formula; space group; system; method; computed Eg (direct) [eV]
PbSnPAs; R3m; -; r2SCAN; 0.531
Zn₄SSe₂Te; P3m1, trigonal; -; HSE06@PBE; 1.216
HfSSe; -; two-dimensional structure; PBE; 1.629
PbZnSe₂; P3m1, trigonal; -; HSE06@PBE; 1.417